HSE gives trigonal strontium magnesium nitride (SrMg2N2) in P-3m1 (carriers: electrons) a min[E_CB2(k) − E_CB1(k)] near the conduction band edge (HSE06, no SOC, up to 5 eV) of 2.34 eV.